Formula, Symmetry, System, Theory, Remark, Surface energy per unit area [J m⁻²]
Bi3ScS6, R-3, (10-10) surface, r2SCAN+rVV10, -, 0.5
CdMg2O4Zn, Pmn21, (010) slab, r²SCAN, -, 1.0
Ag6Cd, R-3, (41-50) slab, r²SCAN, -, 0.9
O10Ru3Sr2, C2, (111) slab, r²SCAN, may be polar, 0.7